Calculated properties

optB86b-vdW gives a Se_O center (next to 2 Mg and 2 V) in MgV2O4 (Imma) (1 in 16) a density of states N(E) averaged over approximately E_F ± 0.4 eV of 0.466 states/eV per atom, a spin polarization near E_F of 94.70 %, a total spin magnetic moment of the cell of 16 Bohr magnetons and a maximum local spin moment of 2.027 Bohr magnetons.

r2SCAN predicts that a neutral Ar_i center in Ca5P3H (P6_3/mcm) (36-atom cell, from the pure elements) has a defect formation enthalpy ΔH_f of 3.67 eV.

HSEsol predicts that Ba2Pt2InSnGe4 (P4mm) has a cell volume per atom of 22.6 Å³ per atom.

HSE06 predicts that beta-SeO2 (Pmc2_1) has a calculated largest spacing between adjacent energy levels near the Fermi level of 5.182 eV and a calculated highest occupied to lowest unoccupied eigenvalue gap of 5.182 eV.